## ScInN2 (P4/mmm), (110) surface, 9.1 Å film
LAK results
theoretical band-gap energy: 0.64 eV

## B1 rubidium fluoride
PBE+D3(BJ) results
theoretical band-gap energy: 5.53 eV
lab value: band gap 10.3 eV (NaCl structure)

## CaZnF₄ (calcium zinc fluoride) (No. 65), (010) facet, 14.1 Å thin film
PBE0@PBE results
theoretical band-gap energy: 7.68 eV

## Al6As2PSb3 (P31m)
HSEsol results
theoretical band-gap energy: 0.91 eV

## (010) ordered Sc₀.₅In₀.₂₅Al₀.₂₅N surface (No. 12), 7.9 Å thin film
DFT (PBE) results
theoretical band-gap energy: 0.64 eV

## TaMoS₄ (tantalum molybdenum sulfide) (No. 8), two-dimensional crystal, 2 ML
rev-vdW-DF2 results
theoretical band-gap energy: 0.00 eV

## (0001) A-type scandia surface, 5.6 Å thin film
DFT (PBEsol) results
theoretical band-gap energy: 3.97 eV
lab value: bulk Sc2O3 (cubic, Ia-3): band gap 6.0 eV

## TiSiO₄ (titanium orthosilicate) (No. 216)
PBE+U results
theoretical band-gap energy: 4.23 eV